When the TiSn<sub>6</sub>O<sub>8</sub>(1 0 0) surface in P2<sub>1</sub>/c, monoclinic is calculated with r2SCAN, the surface energy γ is 0.06 J m-2.